Compound  Space group  Functional  Result
Ba2AgGa  P4/mmm, tetragonal  r2SCAN meta-GGA  position of the reflectivity dip 540 nm; dip reflectivity R_dip 40 %
Ca3RhO6  R-3, rhombohedral  r2SCAN meta-GGA  NN Rh–O separation 1.93 angstrom; NN Ca–O separation 2.30 angstrom
Rb2AuBi  Cmcm, orthorhombic  r2SCAN+rVV10  size of the Bi NMR quadrupolar coupling C_Q 371 MHz; highest-frequency Bi NQR line 61.7 MHz
CaCo2O2(PO4)2  Fddd  r2SCAN+U  Drude plasma frequency 1.68 eV; rms Fermi velocity ⟨v_F²⟩^(1/2) 2.38 ×10⁵ m/s; ρλ 47.8 ×10⁻¹⁶ Ω m²; minimum plasma frequency 0.81 eV; highest plasma frequency ω_p in any direction 2.16 eV; best-axis ρλ 35.3 ×10⁻¹⁶ Ω m²
Mg6Ir11B5  Pmm2, orthorhombic  r2SCAN meta-GGA  ΔH_f -0.50 eV atom⁻¹
K3SmDy2S6  C2/m, monoclinic  r2SCAN+rVV10  splitting of the top two valence bands 0.00 eV
CsBaPTe4  P21/m  r2SCAN+rVV10  average Bader volume of Cs 40.5 Å^3; average Bader volume of Ba 29.1 Å^3; average Bader volume of P 19.6 Å^3; average Bader volume of Te 47.4 Å^3
La3Rh3Te4  I-43d, cubic  r2SCAN meta-GGA  imaginary dielectric function ε_2 (interband only) at 0.5 eV 25; imaginary dielectric function ε_2 (interband only) at 0.75 eV 11; imaginary dielectric function ε_2 (interband only) at 1 eV 1.8; imaginary dielectric function ε_2 (interband only) at 1.25 eV 6.8; imaginary dielectric function ε_2 (interband only) at 1.5 eV 3.9; imaginary dielectric function ε_2 (interband only) at 2 eV 16
NaTi2SbO6  P4mm, tetragonal  r2SCAN + spin-orbit coupling  spin splitting of the valence band 4 meV; linear spin-splitting coefficient for holes 0.14 eV Å; conduction band spin-splitting energy 0.00 meV
CrHf3S6  R-3  r2SCAN meta-GGA  Cr 3d partial density of states at the Fermi level per eV per Cr atom 0.31; Hf 5d partial density of states at the Fermi level per eV per Hf atom 0.55; S 3p partial density of states at the Fermi level per eV per S atom 0.079
Ti2NbFe9  R-3m, rhombohedral  r2SCAN meta-GGA  magnetisation μ_0M 1.31 T; spin polarization ratio at the Fermi level 1 %
Cu2CoMn3(PO4)6  P1  r2SCAN+U  cell volume per atom 11.7 Å3/atom
La2ZnMnO6  C2/m, monoclinic  r2SCAN+U  elastic stiffness constant C11 288 GPa; elastic stiffness constant C12 109 GPa; elastic stiffness constant C13 123 GPa; elastic stiffness constant C22 296 GPa; elastic stiffness constant C23 113 GPa; elastic stiffness constant C33 285 GPa
LaZnFeSnO6  Pc  r2SCAN+U  size of the Zn NMR quadrupolar coupling C_Q 27.6 MHz; highest-frequency Zn NQR line 7.76 MHz; zz component of the Fe electric-field-gradient tensor in its principal axis system -1.65 ×10²¹ V/m²; Fe quadrupolar asymmetry parameter η_Q 0.34; zz component of the Sn electric-field-gradient tensor in its principal axis system -5.25 ×10²¹ V/m²; Sn quadrupolar asymmetry parameter η_Q 0.28
NbCoB  Pnma, orthorhombic  r2SCAN meta-GGA  site-resolved magnetic moment (Co) 0.33 Bohr magnetons
Fe4Ni15Zn  P4/mmm, tetragonal  r2SCAN meta-GGA  Fe 3d partial density of states at the Fermi level per eV per Fe atom 0.23; Ni 3d partial density of states at the Fermi level per eV per Ni atom 0.49; Zn 3d partial density of states at the Fermi level per eV per Zn atom 0.011